Calculated properties

wurtzite AlN (space group P63mc), tantalum-for-aluminum substitution, charge +1, spin 1/2, about Cs symmetry, nucleus: Al with 4 N at 1.87 to 1.89 Å, 3.22 Å from the atom with the most spin, mean of 2 alike | PBEsol on HSE06 geometries (remark: the isotropic part lacks core polarization) | ²⁷Al isotropic hyperfine coupling constant: 9.61 MHz | axial part b of the aluminum-27 hyperfine interaction (A∥ = A_iso + 2b): 1.04 MHz